gas-phase reaction Te(NEtMe)2 → Te(NEtMe) + NEtMe | a collision-limit estimate on ωB97M-V//PBE0-D3(BJ) (remark: not checked against measurements) | log10 of an upper bound on the high-pressure rate constant in s⁻¹ (200 °C): 2.1 | log10 of an upper bound on the high-pressure rate constant in s⁻¹ (300 °C): 5.4 | log10 of an upper bound on the high-pressure rate constant in s⁻¹ (400 °C): 7.6
gas-phase reaction Fe(CO)4(PMe3) → Fe(CO)4 + PMe3 | a collision-limit estimate on ωB97M-V//PBE0-D3(BJ) (remark: not checked against measurements; unsure, as CCSD(T) disagrees; a ground state's spin is unsure) | log10 of an upper bound on the high-pressure rate constant in s⁻¹ (200 °C): 0.4 | log10 of an upper bound on the high-pressure rate constant in s⁻¹ (300 °C): 4.0 | log10 of an upper bound on the high-pressure rate constant in s⁻¹ (400 °C): 6.5
gas-phase reaction TaI → Ta + I | a collision-limit estimate on CCSD(T)//PBE0-D3(BJ) (remark: not checked against measurements; spin-orbit coupling is treated only roughly; a ground state's spin is unsure) | log10 of an upper bound on the high-pressure rate constant in s⁻¹ (200 °C): -13.4 | log10 of an upper bound on the high-pressure rate constant in s⁻¹ (300 °C): -8.5 | log10 of an upper bound on the high-pressure rate constant in s⁻¹ (400 °C): -5.2
gas-phase reaction Rh(MeCp)(cod) → Rh(cod) + MeCp, cod: 1,5-cyclooctadiene | a collision-limit estimate on ωB97M-V//PBE0-D3(BJ) (remark: not checked against measurements; unsure, as CCSD(T) disagrees) | log10 of an upper bound on the high-pressure rate constant in s⁻¹ (200 °C): -21.1 | log10 of an upper bound on the high-pressure rate constant in s⁻¹ (300 °C): -13.7 | log10 of an upper bound on the high-pressure rate constant in s⁻¹ (400 °C): -8.5
the gas-phase reaction Y(NEtMe)3 → Y(NEtMe)2 + NEtMe | a collision-limit estimate on ωB97M-V//PBE0-D3(BJ) (remark: not checked against measurements) | log10 of an upper bound on the high-pressure rate constant in s⁻¹ (200 °C): -18.2 | log10 of an upper bound on the high-pressure rate constant in s⁻¹ (300 °C): -11.4 | log10 of an upper bound on the high-pressure rate constant in s⁻¹ (400 °C): -6.6
gas-phase reaction Zr(OMe)3(OiPr) → Zr(OMe)3 + OiPr | a collision-limit estimate on ωB97M(2)//PBE0-D3(BJ) (remark: not checked against measurements) | log10 of an upper bound on the high-pressure rate constant in s⁻¹ (200 °C): -32.9 | log10 of an upper bound on the high-pressure rate constant in s⁻¹ (300 °C): -23.6 | log10 of an upper bound on the high-pressure rate constant in s⁻¹ (400 °C): -17.1
gas-phase reaction Hf(OMe)4 → Hf(OMe)3 + OMe | a collision-limit estimate on ωB97M(2)//PBE0-D3(BJ) (remark: not checked against measurements) | log10 of an upper bound on the high-pressure rate constant in s⁻¹ (200 °C): -32.5 | log10 of an upper bound on the high-pressure rate constant in s⁻¹ (300 °C): -23.0 | log10 of an upper bound on the high-pressure rate constant in s⁻¹ (400 °C): -16.4
gas-phase reaction GeCl3(OPh) → GeCl3 + OPh | a collision-limit estimate on CCSD(T)//PBE0-D3(BJ) (remark: not checked against measurements) | log10 of an upper bound on the high-pressure rate constant in s⁻¹ (200 °C): -12.6 | log10 of an upper bound on the high-pressure rate constant in s⁻¹ (300 °C): -6.9 | log10 of an upper bound on the high-pressure rate constant in s⁻¹ (400 °C): -2.9
gas-phase reaction AsMe2(NEtMe) → AsMe2 + NEtMe | a collision-limit estimate on r2SCAN-D4//PBE0-D3(BJ) (remark: not checked against measurements) | log10 of an upper bound on the high-pressure rate constant in s⁻¹ (200 °C): -3.1 | log10 of an upper bound on the high-pressure rate constant in s⁻¹ (300 °C): 0.8 | log10 of an upper bound on the high-pressure rate constant in s⁻¹ (400 °C): 3.6
gas-phase reaction Si(iBu)Cl3 → SiCl3 + iBu | a collision-limit estimate on r2SCAN-D4//PBE0-D3(BJ) (remark: not checked against measurements) | log10 of an upper bound on the high-pressure rate constant in s⁻¹ (200 °C): -17.9 | log10 of an upper bound on the high-pressure rate constant in s⁻¹ (300 °C): -11.2 | log10 of an upper bound on the high-pressure rate constant in s⁻¹ (400 °C): -6.5
gas-phase reaction SnH2(NCMe) → SnH2 + MeCN, NCMe: acetonitrile | a collision-limit estimate on ωB97M(2)//PBE0-D3(BJ) (remark: not checked against measurements) | log10 of an upper bound on the high-pressure rate constant in s⁻¹ (200 °C): 9.8 | log10 of an upper bound on the high-pressure rate constant in s⁻¹ (300 °C): 11.0 | log10 of an upper bound on the high-pressure rate constant in s⁻¹ (400 °C): 11.7
gas-phase reaction Ru(acnac)2 → Ru(acnac) + acnac, acnac: 4-methylamino-3-penten-2-onato | a collision-limit estimate on ωB97M-V//PBE0-D3(BJ) (remark: not checked against measurements) | log10 of an upper bound on the high-pressure rate constant in s⁻¹ (200 °C): -25.8 | log10 of an upper bound on the high-pressure rate constant in s⁻¹ (300 °C): -17.5 | log10 of an upper bound on the high-pressure rate constant in s⁻¹ (400 °C): -11.7